Within optB86b-vdW on r2SCAN geometries, vacancy-assisted Ga migration in MoP (#187) (P sublattice, paired with V_P, rich limits at the elemental references or the onset of spontaneous vacancy formation, other compounds not considered) (remark: the same calculation in r2SCAN missed its lab check; diffusion in real samples may be far faster) is found to have an activation energy of diffusion with equilibrium vacancies, Mo-rich of 3.67 eV and an activation energy of diffusion with equilibrium vacancies, P-rich of 5.05 eV.

the aqueous cleavage of the Si-O bond of Si(OH)2F-OH by two HF (3 additional explicit water molecules, 1 M preassociated etchant, associative pathway) was studied in DLPNO-CCSD(T)/CBS//B3LYP-D4 plus ωB97M-V/SMD solvation (remark: this method missed its lab check), where its largest free energy barrier at 25 °C measured from the reactants or any preceding minimum equals 54.0 kJ mol⁻¹ and its log10 k (Eyring, per bond, k in s⁻¹, 25 °C, 1 M preassociated etchant) equals 3.3.

Within DD-r2SCAN, As_Si-Zr_Si in α-quartz SiO2 (total magnetic moment 0 μB for q = +1 and 1 μB for q = 0) (remark: one charge is never the lowest (negative U)) is found to have an ε(+/0) − Ev of 6.14 eV and a donor ionization energy (+/0) of 4.44 eV.

B_Al-V_N in wurtzite AlN (charge +2, spin 1/2, about Cs symmetry, nucleus: N with 4 Al at 1.83 to 1.93 Å, 3.12 Å from the atom with the most spin, mean of 2 alike) was studied in DFT-HSE06, where its nitrogen-14 hyperfine interaction tensor eigenvalue closest to zero equals 3.59 MHz, its principal component of A(¹⁴N) with the second-largest magnitude equals 3.63 MHz, its largest-magnitude principal component of the nitrogen-14 hyperfine interaction equals 7.70 MHz and its part of the ¹⁴N hyperfine constant a_iso due to core-electron spin polarization equals -1.19 MHz.